Calculated properties

formula  case  theory  remark  dopant segregation energy ΔE_seg from the middle of the film (negative when favoured) [eV per N]
a free-standing (101) film of 6 cation layers cut from tetragonal (P42/nmc) Hf0.5Zr0.5O2  indexed on a 3.6 × 3.6 × 5.2 Å cell, Hf and Zr in alternate planes, bare, doped with 1 N for O and 1 F for O per 45 Å² cell, dopants in the second cation layer  LDA on r²SCAN+rVV10 geometries  the same calculation in r2SCAN+rVV10 missed its lab check; the doped film is only metastable; the doped film is only metastable with the dopants in the middle  -0.143
a free-standing (101) film of 6 cation layers cut from tetragonal (P42/nmc) ZrO2  indexed on a 3.6 × 3.6 × 5.2 Å cell, bare, doped with 1 N for O and 1 F for O per 45 Å² cell, dopants in the second cation layer  r²SCAN+rVV10  this method missed its lab check  -0.134